First-principles data

formula	space group	case	method	result
Co2FeIn	Fm-3m	on the lattice of Co2FeAl	GGA-PBE	magnetic moment 1.25 μB/atom
Ti3WSi4	Pmmm	-	RPBE	density of states within about 0.2 eV of the Fermi level 0.543 states/eV per atom